At the PBE level, Cu2Be4S3 (space group P-4m2) shows an incompressibility of 90 GPa.

According to r2SCAN+U, MnMo2O7 (space group P312) has a D_calc of 3.15 g/cm³ and an E_hull (compound itself excluded from the hull) of 54 meV atom⁻¹.

According to r2SCAN+U+rVV10, MnZr6I12 (space group R-3) has a magnetization M of 0.0 Bohr magnetons per atom.

At the r2SCAN level, ScCo2Si2 (space group P4/nmm) shows a formation enthalpy of -0.6 eV atom⁻¹.

According to r2SCAN+rVV10, Sr2ZrCl8 (space group P21/c) has a formation enthalpy of -2.5 eV atom⁻¹.

At the r2SCAN+rVV10 level, CaCrF5 (space group C2/c) shows a D_calc of 3.18 g/cm³, an E_hull (compound itself excluded from the hull) of 20 meV atom⁻¹ and an atomization energy per atom of 5.09 eV atom⁻¹.

According to HSEsol, scheelite-type lead molybdate has a magnetization M of 0.0 Bohr magnetons per atom.

At the PBE level, LiIr2Al (space group Fm-3m) shows a calculated band-gap energy of 0.0 eV.

At the r2SCAN level, Mn2Ni2Sb (space group P3m1) shows an energy released on N2 uptake of 1.51 eV per molecule and a N2 mass uptake (step 1) of 1.8 %.

According to r2SCAN, Cr3OsO8 (space group C2/m) has a volume of 10 A^3/atom.

At the r2SCAN level, NaTcO(AsO4) (space group C2/c) shows a magnetization M of 0.0 Bohr magnetons per atom.

According to r2SCAN+U, Co2V2O7 (space group Fdd2) (remark: the magnetic order is undecided) has a magnetization M of 0.0 Bohr magnetons per atom.